MoAgNaO$_{4}$ (space group Pnma, #62); r2SCAN meta-GGA; CBM effective mass 0.88 m_0